Computed values

1. hexagonal LiClO4·3H2O (No. 186): r²SCAN+rVV10 energy of formation -0.94 eV/atom; vs measured: formation enthalpy -1298 kJ/mol for LiClO4(H2O)3 (298.15 K)
2. orthorhombic ScCmO3 (No. 62): r2SCAN energy of formation -3.71 eV/atom
3. hexagonal ZrPdGe (No. 189): r2SCAN energy of formation -0.91 eV/atom
4. tetragonal Ra2TeF2 (No. 139): r²SCANh energy of formation -3.30 eV/atom
5. hexagonal LuFe3B2 (No. 191), no spin: r2SCAN energy of formation -0.12 eV/atom
6. triclinic Al3CrO6 (No. 2): r²SCAN+U energy of formation -3.13 eV/atom
7. rhombohedral BaHgO2 (No. 166): r2SCAN energy of formation -1.78 eV/atom
8. hexagonal ordered W0.5Mo0.5Si2 (No. 180): PBE energy of formation -0.39 eV/atom